| formula | space group | functional | result |
|---|---|---|---|
| UIrAl | P-62m | DFT-r2SCAN | NN Ir–Al separation 2.61 Å; NN U–Ir separation 2.91 Å |
| C4H10N2S | P21/c | r2SCAN+rVV10 | NN H–N separation 1.02 Å; NN C–H separation 1.09 Å; NN C–N separation 1.35 Å; NN C–S separation 1.70 Å |